Calculated properties

* polar orthorhombic (Pca21) Hf0.5Zr0.5O2 with Ba on 6.25% of the cation sites and compensating vacancies on 3.12% of the O sites, (001) film at 0% biaxial strain, one quasi-random Hf15Zr15Ba2O62 cell, uniform polarization reversal with oxygen crossing the cation planes, through Pbcm: r2SCAN+rVV10 (remark: not checked against measurements) switching barrier 128.0 meV per formula unit, energy of the reversed state relative to the start, with the dopants left in place 0.1 meV per formula unit, spontaneous polarization (half the charge switched along c) 60.0 μC/cm²